DFT results

- NbAl$_{3}$ (I4/mmm), D022 structure, shear on the (010) plane in the [100] direction, remaining stresses relaxed to zero: RPBE true shear stress (at 21% shear strain) 21.2 GPa, true shear stress (at 24.5% shear strain) 22.5 GPa, true shear stress (at 25.8% shear strain) 22.5 GPa, true shear stress (at 28% shear strain) 22.3 GPa, true shear stress (at 31.5% shear strain) 20.7 GPa
- BaF$_{2}$ (Fm$\bar{3}$m), fluorite phase, (111)[11$\bar{2}$] shear deformation with the remaining strain components free to relax: DFT-r2SCAN (remark: past the first instability in r2SCAN) true shear stress (at 28% shear strain) 7.27 GPa, true shear stress (at 31.5% shear strain) 8.16 GPa, true shear stress (at 35% shear strain) 8.98 GPa
- Ni$_{3}$Si (Pm$\bar{3}$m), AuCu₃-type structure, shear strain on (111) in [11$\bar{2}$], with all other stresses allowed to relax: DFT-r2SCAN true shear stress (at 1.4% shear strain) 1.39 GPa, true shear stress (at 3.5% shear strain) 3.32 GPa
- Al$_{3}$Sc (Pm$\bar{3}$m), AuCu₃-type structure, shear strain on (001) in [110], with all other stresses allowed to relax: RPBE (remark: past the first instability in r2SCAN) true shear stress (at 24.5% shear strain) 10.3 GPa, true shear stress (at 28% shear strain) 10.6 GPa, true shear stress (at 31.5% shear strain) 10.4 GPa, true shear stress (at 35% shear strain) 9.57 GPa
- CdS (F$\bar{4}$3m), under (111)[11$\bar{2}$] shear, all other stress components relaxed: DFT-r2SCAN true shear stress (at 42% shear strain) 2.15 GPa, true shear stress (at 43.5% shear strain) 2.15 GPa, true shear stress (at 45.5% shear strain) 2.14 GPa, true shear stress (at 49% shear strain) 1.85 GPa
- NbP (I4$_{1}$md), NbAs-type, (001)[110] shear, other stress components relaxed: RPBE true shear stress (at 21% shear strain) 15.8 GPa, true shear stress (at 24.5% shear strain) 15.4 GPa
- KTaO$_{3}$ (Pm$\bar{3}$m), cubic perovskite phase, pure shear stress on the (110) plane in the [1$\bar{1}$0] direction: DFT-r2SCAN (remark: past the first instability in r2SCAN) true shear stress (at 1.4% shear strain) 2.68 GPa, true shear stress (at 3.5% shear strain) 6.64 GPa, true shear stress (at 7% shear strain) 13.0 GPa, true shear stress (at 10.5% shear strain) 18.6 GPa, true shear stress (at 14% shear strain) 23.4 GPa, true shear stress (at 17.5% shear strain) 27.1 GPa
- HfC (Fm$\bar{3}$m), under (111)[11$\bar{2}$] shear, all other stress components relaxed: DFT-r2SCAN (remark: past the first instability in r2SCAN) true shear stress (at 42% shear strain) 56.6 GPa, true shear stress (at 45.5% shear strain) 56.0 GPa, true shear stress (at 49% shear strain) 54.8 GPa
- CuI (F$\bar{4}$3m), under (111)[11$\bar{2}$] shear, all other stress components relaxed: RPBE true shear stress (at 37.6% shear strain) 1.98 GPa
- CoAl (Pm$\bar{3}$m), under (110)[1$\bar{1}$1] shear, all other stress components relaxed: RPBE true shear stress (at 21% shear strain) 11.3 GPa, true shear stress (at 24.5% shear strain) 11.8 GPa, true shear stress (at 28% shear strain) 12.3 GPa, true shear stress (at 31.5% shear strain) 12.4 GPa, true shear stress (at 35% shear strain) 12.1 GPa, true shear stress (at 38.5% shear strain) 11.6 GPa
- NbN (Fm$\bar{3}$m), under (001)[100] shear, all other stress components relaxed: DFT-r2SCAN (remark: in r2SCAN the structure is unstable, or nearly so, even before it's strained) true shear stress (at 11.4% shear strain) 6.92 GPa, true shear stress (at 11.8% shear strain) 6.80 GPa, true shear stress (at 12.2% shear strain) 6.57 GPa, true shear stress (at 14% shear strain) 5.25 GPa
- Ag$_{3}$Sn (Pmmn), D0ₐ-type (b < c < a), shear on the (001) plane in the [010] direction, all other stresses relaxed to zero: DFT-PBEsol true shear stress (at 13% shear strain) 2.74 GPa, true shear stress (at 14% shear strain) 2.60 GPa, true shear stress (at 17.5% shear strain) -0.70 GPa